DFT results

[HSE06] polar orthorhombic HfO2 in Pca2_1, titanium-vacancy pair (Ti_Hf–V_O), charge -1, spin 1/2, on the O site with 4 Hf at a mean 2.18 Å, about C1 symmetry, nucleus: Hf with 7 O at 2.03 to 2.25 Å, 3.91 Å from the atom with the most spin (remark: hardly checked against measurements for such a metal; the electron may be partly the host's own; the isotropic part lacks core polarization): principal ¹⁷⁷Hf hyperfine value (smallest in size) = 4.78 MHz, principal ¹⁷⁷Hf hyperfine value (middle in size) = 4.89 MHz, principal ¹⁷⁷Hf hyperfine value (largest in size) = 5.88 MHz